DFT results

rev-vdW-DF2 run on Co(CO)* on Al/Co-terminated CoAl(110) precovered with 13.2 Al*/nm², 0.91 nm² cell finished: shortest Co–Al bond length between adsorbate and surface = 2.35 angstrom, d(Co–C) in the adsorbate = 1.73 angstrom, d(C–O) in the adsorbate = 1.17 angstrom